LiBTe$_2$ (I$\bar{4}$2d, tetragonal) | r²SCAN | shear modulus: 22 GPa | Young's modulus: 56 GPa
LiGa3Sb2S2 (P-4m2) | r²SCAN | enthalpy of formation: -0.61 eV/atom
(001)-oriented Al$_3$W$_5$ surface (P4/mmm, tetragonal) | r²SCAN | vacuum work function: 4.03 eV
TaBaO$_3$ (Pm$\bar{3}$m, cubic) | r²SCAN | reflectance difference between polarizations at 633 nm: 0 points